Simulation summary

1. monoclinic AgPuRuO6 in C2/c: r2SCAN+U avg. Bader charge (Ag) 1.07 e, avg. Bader charge (Pu) 2.57 e, avg. Bader charge (Ru) 2.07 e, avg. Bader charge (O) -0.95 e